First-principles data

HfZrGe<sub>2</sub>O<sub>8</sub> (I-4m2, #119) / r²SCAN / B/G: 2.35 / v<sub>l</sub>: 7.28 km/s / speed of sound (transverse waves): 3.79 km/s / Debye sound velocity v<sub>D</sub>: 4.24 km/s / θ<sub>Debye</sub>: 556 K / minimum lattice thermal conductivity: 1.6 W/(m K)
Ru3Ir5 (I-4m2) / r²SCAN (remark: metallic, and in good metals electrons carry most of the heat) / B/G: 1.49 / v<sub>l</sub>: 6.05 km/s / speed of sound (transverse waves): 3.60 km/s / Debye sound velocity v<sub>D</sub>: 3.99 km/s / θ<sub>Debye</sub>: 494 K / minimum lattice thermal conductivity: 1.3 W/(m K)
FeSeS (P2<sub>1</sub>/c, #14) / r²SCAN / B/G: 1.19 / v<sub>l</sub>: 6.89 km/s / speed of sound (transverse waves): 4.33 km/s / Debye sound velocity v<sub>D</sub>: 4.77 km/s / θ<sub>Debye</sub>: 577 K / minimum lattice thermal conductivity: 1.4 W/(m K)
Pd<sub>7</sub>GaTe<sub>2</sub> (I4/mmm, #139) / r²SCAN (remark: metallic, and in good metals electrons carry most of the heat) / B/G: 4.47 / v<sub>l</sub>: 4.13 km/s / speed of sound (transverse waves): 1.71 km/s / Debye sound velocity v<sub>D</sub>: 1.94 km/s / θ<sub>Debye</sub>: 221 K / minimum lattice thermal conductivity: 0.62 W/(m K)
CdBe<sub>4</sub>Te<sub>5</sub> (I-4m2, #119) / r2SCAN+rVV10 / B/G: 1.75 / v<sub>l</sub>: 4.33 km/s / speed of sound (transverse waves): 2.47 km/s / Debye sound velocity v<sub>D</sub>: 2.74 km/s / θ<sub>Debye</sub>: 281 K / minimum lattice thermal conductivity: 0.61 W/(m K)
CrMn<sub>2</sub>Pt (P4/mmm, #123) / r²SCAN (remark: metallic, and in good metals electrons carry most of the heat) / B/G: 1.60 / v<sub>l</sub>: 4.81 km/s / speed of sound (transverse waves): 2.81 km/s / Debye sound velocity v<sub>D</sub>: 3.12 km/s / θ<sub>Debye</sub>: 381 K / minimum lattice thermal conductivity: 0.98 W/(m K)
Sc6RuGa2 (P-62m) / r²SCAN (remark: metallic, and in good metals electrons carry most of the heat) / B/G: 2.14 / v<sub>l</sub>: 5.35 km/s / speed of sound (transverse waves): 2.87 km/s / Debye sound velocity v<sub>D</sub>: 3.21 km/s / θ<sub>Debye</sub>: 348 K / minimum lattice thermal conductivity: 0.82 W/(m K)
Sc5Rh6Al (Immm) / r²SCAN (remark: metallic, and in good metals electrons carry most of the heat) / B/G: 2.26 / v<sub>l</sub>: 5.78 km/s / speed of sound (transverse waves): 3.05 km/s / Debye sound velocity v<sub>D</sub>: 3.41 km/s / θ<sub>Debye</sub>: 403 K / minimum lattice thermal conductivity: 1.0 W/(m K)